Calculated properties

gas-phase electron-impact dissociative ionization e + CoOCl<sub>2</sub> → CoOCl⁺ + Cl + 2e by PBE0-D3(BJ)//ωB97X-D3(BJ) (remark: not checked against measurements; a ground state's spin is unsure) -> thermodynamic threshold energy at 0 K 12.78 eV
loss of one H atom from adsorbed CH<sub>2</sub>CHCH<sub>2</sub> to the Mo(321) surface, leaving CH<sub>2</sub>CCH<sub>2</sub>* and H* by harmonic transition-state theory on optB88-vdW//rev-vdW-DF2 (remark: the same calculation in rev-vdW-DF2 missed its lab check on barriers) -> log10 of the forward rate constant in s⁻¹ at 200 °C 3.7, log10 of the forward rate constant in s⁻¹ at 300 °C 5.3, log10 of the forward rate constant in s⁻¹ at 400 °C 6.4, log10 of the reverse rate coefficient in s⁻¹ per surface site at 300 °C, for unit coverages of the reacting species 4.3
AgCl(100), reaction Ag(acac)* → Ag vacancy + Ag(acac)(g) at a top Ag atom (originally bonded to 4 Cl), 1.81 nm² cell by HSE06-D3(BJ)//r²SCAN+rVV10 (remark: not checked against measurements; the whole slab distorted, so it may not be the real surface) -> etch product desorption energy 2.69 eV
complex of one oxygen vacancy and 2 hydrogen atoms near the a-HfO<sub>2</sub>/a-InGaZnO<sub>4</sub> interface, 2.4 Å deep in a-InGaZnO<sub>4</sub>, measured from interface 1 by HISS (remark: one site in one model; includes a wider rearrangement of the stack; a lower structure may be missing; the passivant doesn't stay bonded at the defect; not checked against measurements) -> total detachment energy of 2 H to free atoms, Fermi level at the valence band edge of amorphous InGaZnO<sub>4</sub> 12.14 eV, energy required to remove 2 H as free atoms, with E<sub>F</sub> at the mid-gap of amorphous InGaZnO<sub>4</sub> 8.58 eV, binding energy of 2 H relative to free atoms (positive = bound), with the Fermi level at the conduction band minimum of amorphous InGaZnO<sub>4</sub> 5.03 eV
amorphous InGaZnO4 (cooled at 270 K/ps), O atom (bonded to 1 In, 2 Ga and 1 Zn; to 1 In and 2 Ga without the defect; 3.62 Å from the defect) at interstitial H (charge +1; as a hydroxyl; nearest metals Zn at 2.6 Å, Ga at 2.7 Å, In at 2.7 Å, Zn at 2.7 Å and Zn at 2.8 Å) by r2SCAN (remark: such values missed their lab check; a learned potential made the glass) -> ¹⁷O NMR quadrupolar coupling parameter C_Q -3.52 MHz, η (EFG) 0.79
TiP2 in Pnma, r2SCAN structure, axes b < a < c by LAK -> a-axis ρ₀λ figure of merit in the constant-mean-free-path approximation 35.3 ×10⁻¹⁶ Ω m², b-axis ρ₀λ figure of merit in the constant-mean-free-path approximation 32.9 ×10⁻¹⁶ Ω m², product of bulk resistivity and electron mean free path for current along c, with constant mean free path 74.4 ×10⁻¹⁶ Ω m², resistivity × mean free path (constant MFP, based on direction-averaged conductivity) 41.6 ×10⁻¹⁶ Ω m²
an isolated pair of neutral O and Sb atoms, lowest electronic state found, spin-unrestricted by scalar-relativistic r²SCAN -> net unpaired electron count at an internuclear distance of 1.1 Å 1, net unpaired electron count at an internuclear distance of 1.2 Å 1, net unpaired electron count at an internuclear distance of 1.3 Å 1, net unpaired electron count at an internuclear distance of 1.4 Å 1, net unpaired electron count at an internuclear distance of 1.5 Å 1, net unpaired electron count at an internuclear distance of 1.6 Å 1
a 5-layer stack of MoS2 in AbA BaB AcA CaC AcA stacking, sites lettered from the bottom, anions in capitals by r²SCAN+rVV10 -> interlayer spacing between layers 1 and 2 from the bottom (nearest atomic planes) 3.117 Å, interlayer spacing between layers 2 and 3 from the bottom (nearest atomic planes) 3.088 Å, interlayer spacing between layers 3 and 4 from the bottom (nearest atomic planes) 3.107 Å, interlayer spacing between layers 4 and 5 from the bottom (nearest atomic planes) 3.116 Å
2H-MoSe<sub>2</sub> (P63/mmc) with a substitutional Re_Mo density of 5.0×10²⁰ cm⁻³ (3.12% of the Mo sublattice), neutral dopants periodically arranged in the layered bulk, cell fixed to the undoped r2SCAN+rVV10 one, spin-orbit interaction omitted by LAK on r²SCAN+rVV10 geometries (remark: not checked against measurements) -> change in VBM energy due to doping, with the host atom cores as reference -0.028 eV, unfolded spectral weight of the valence band maximum 99 %, Re character of the VBM 1.6 %, VBM exchange splitting ΔE<sub>ex</sub> (minority − majority) 0.034 eV
biaxially strained (−1.5%) clean Si(001)-(2×1), neutral In atom on Si's site, 2.29 nm² slab cell by HSE06-D3(BJ)//r²SCAN+rVV10 (remark: r2SCAN+rVV10 missed its lab check; its electronic state is in doubt; may include the trapping of the dopant's carrier) -> energy change on moving the atom from the ninth layer to the top layer -1.66 eV, segregation energy from the ninth to the second atomic layer, negative if favourable -1.04 eV, third-layer segregation energy between the dimer rows, referenced to the ninth layer, negative if favourable -0.53 eV, ΔE(9→3) under a dimer row, negative when favorable -0.96 eV, segregation energy to the 4th atomic layer from the 9th, between the dimer rows (negative = energetically favored) -0.38 eV, segregation energy from the ninth to the sixth atomic layer, negative if favourable -0.10 eV
c-BN, C on the B site, charge state -1, off-center C, free-carrier scattering neglected, defect concentration 1×10²⁰ cm⁻³ by r²SCAN + T-matrix and Boltzmann transport (remark: this method missed its lab check on dopants that give free carriers) -> mean phonon-defect scattering rate at 3 THz (mass perturbation only) 0.00020 ns⁻¹, mean phonon-defect scattering rate at 4 THz (mass perturbation only) 0.00067 ns⁻¹, mean phonon-defect scattering rate at 6 THz (mass perturbation only) 0.0036 ns⁻¹, mean phonon-defect scattering rate at 8 THz (mass perturbation only) 0.013 ns⁻¹, mean phonon-defect scattering rate at 12 THz (mass perturbation only) 0.090 ns⁻¹, mean phonon-defect scattering rate at 16 THz (mass perturbation only) 0.48 ns⁻¹
gas-phase electron-impact dissociative ionization e + SiH<sub>2</sub>(OH)<sub>2</sub> → SiH(OH)<sub>2</sub>⁺ + H + 2e by r²SCAN-D4//ωB97X-D3(BJ) (remark: not checked against measurements) -> thermodynamic threshold energy at 0 K 10.79 eV
the gas-phase dissociative electron attachment e⁻ + TiCl2I → TiCl2 + I⁻ by PBE0-D3(BJ)//ωB97X-D3(BJ) (remark: not checked against measurements) -> thermodynamic threshold energy at 0 K 0.07 eV
Mo(110)–amorphous Al<sub>2</sub>O<sub>3</sub>–Mo(110) junction with O added at an areal density of 6.2 nm⁻², O atom (bonded to 3 Al at 1.77 to 2.07 Å; 1.7 Å from the defect's centre; 3.1 Å into the amorphous Al2O3 from the electrode's outer plane) at an O vacancy (3.9 Å into the amorphous Al2O3 from the electrode's outer plane) in a stack by PBEsol ΔSCF on r²SCAN geometries (remark: atoms' shifts narrowly missed their lab check; one small model of the interface; the stack has a lower, rebuilt form; includes a wider rearrangement of the stack; the oxide's binding energies are probably too high) -> O 1s binding energy relative to the Fermi level, calibrated to one measured line 531.84 eV
N impurity at the Σ9 (114)[1-10] symmetric tilt grain boundary in face-centered cubic Ir, solute concentration at the boundary of 1 atom/1.25 nm² by PBEsol (remark: the same calculation in r2SCAN missed its lab check) -> segregation energy from interstitial solution in bulk iridium to the energetically most favourable site (negative if bound) -1.75 eV
ZnO, F on the O site, +1 charge state, 1 × 10²⁰ defects per cm³, excluding phonon scattering by free carriers by HSE06 (partly with r²SCAN force constants) + T-matrix and Boltzmann transport (remark: the same calculation in r2SCAN missed its lab check on dopants that give free carriers) -> mean phonon-defect scattering rate at 1.5 THz (mass perturbation only) 0.0015 ns⁻¹, mean phonon-defect scattering rate at 2 THz (mass perturbation only) 0.0045 ns⁻¹, mean phonon-defect scattering rate at 3 THz (mass perturbation only) 0.035 ns⁻¹, mean phonon-defect scattering rate at 4 THz (mass perturbation only) 0.035 ns⁻¹
Si<sub>2</sub>ON<sub>2</sub> in Cmc2<sub>1</sub>, orthorhombic, W on the Si site by r2SCAN (remark: the spin is unsure) -> N<sub>unpaired</sub> (q = +2) 0.0, N<sub>unpaired</sub> (q = +1) 1, N<sub>unpaired</sub> (q = 0) 2, N<sub>unpaired</sub> (q = -1) 1, m<sub>loc</sub>(W), q = +1, PAW-sphere projection 0.81 Bohr magnetons, m<sub>loc</sub>(W), q = 0, PAW-sphere projection 1.62 Bohr magnetons
initially clean Si(100)-p(2×2) (asymmetric dimers) with 5.1 F/nm² added, recoil ejection of F from the surface, PKA: outermost F with 1 F–Si bond to the surface, direction: outward normal, cell: 1.18 nm², temperature: 0 K by PBEsol on r²SCAN geometries (remark: the same calculation in r2SCAN missed its lab check on differences between elements' cohesive energies) -> rigid dissociation energy for loss of neutral F (no atoms relaxed) 6.08 eV
reaction Rh(acac)(CO)2* + O* → Rh(CO)2* + CH3C(O)2CHC(CH3)O* on Rh(111) precovered with 7.6 O per nm², 1.57 nm² cell, acac: acetylacetonate by harmonic transition-state theory on rev-vdW-DF2 (remark: this method missed its lab check on clean surfaces' barriers; the layer rearranges into a higher form than its reference, and a lower one may exist; the search may have missed a lower arrangement of the layer; the barrier may be too low, as DFT didn't follow the whole path; DFT didn't follow the whole path; may be too fast, as any rise to the separated fragments isn't counted) -> base-10 logarithm of the per-site forward rate constant in s⁻¹ at 200 °C and unit coverages -8.4, base-10 logarithm of the per-site forward rate constant in s⁻¹ at 300 °C and unit coverages -4.6, base-10 logarithm of the per-site forward rate constant in s⁻¹ at 400 °C and unit coverages -1.9
3C-SiC in F-43m, interstitial F, charge -1 by r2SCAN -> nearest-neighbor F–Si distance (4 Si atoms) 1.89 Å, F–Si stretching force constant for the 4 nearest Si neighbors 0.9 eV/Å², nearest-neighbor F–C distance (6 C atoms) 2.28 Å, F–C stretching force constant for the 6 nearest C neighbors 8.1 eV/Å²
hydroxylated α-cristobalite SiO<sub>2</sub>(101) (single silanols, 4.9 OH/nm²), surface O atom (bonded to Si, and to Si of the adsorbate; 0.1 Å above the adsorbate-free surface's top heavy atom) beside the adsorbed product of the step O-SiH2(NEt2)* + H → O-SiH(NEt2)* + H2 (earlier: SiH2(NEt2)2 binds at O-H and loses NEt2 as HNEt2), θ = 0.61 nm⁻² by PBEsol ΔSCF on r²SCAN+rVV10 geometries (remark: its lab check passed, but had no case like this; the product may have lower forms) -> O 1s XPS peak position on a binding-energy scale zeroed at the adsorbate-free surface's vacuum level and calibrated with one measured line 537.79 eV, O 1s chemical shift referenced to the substrate's own O 1s line -0.15 eV
gas-phase dissociative ionization e⁻ + Bi(OMe)2 → Bi(OMe)⁺ + OCH3 + 2 e⁻ by B2GP-PLYP-D3(BJ)//ωB97X-D3(BJ) (remark: not checked against measurements) -> thermodynamic threshold energy at 0 K 9.76 eV
monoclinic HfO<sub>2</sub>, Ir on the Hf site, M<sub>tot</sub> = 0 μ_B at q = -5, M<sub>tot</sub> = 1 μ_B at q = -6, metastable state at q = -5 by HSE06 (remark: the same atoms are lower as another defect; an unsure charge correction; from an extrapolated curve; such values missed their lab check) -> lattice relaxation energy in charge state -6, starting from the relaxed structure of charge state -5 1.51 eV, electron–phonon coupling strength (Huang–Rhys factor) in charge state -6, from the geometry of charge state -5 63
amorphous multicomponent oxide with In, Ga and Zn cations in a mole ratio of 4:2:3, O atom (neighbours Zn at 1.95 Å (which has 5 O), In at 2.04 Å (5 O), In at 2.12 Å (6 O); 2.78 Å from the defect) at an O vacancy (charge 0; the missing O was bonded to 4 In; nearest metals In at 2.2 Å, In at 2.2 Å, In at 2.4 Å, In at 2.4 Å and In at 3.1 Å) by r²SCAN with a full core hole (remark: such values missed their lab check; a learned potential made the glass) -> defect-induced shift of the same atom's O K-edge onset -0.93 eV, O K-edge XAS spectral centroid relative to that of the same atom in the absence of the defect 0.13 eV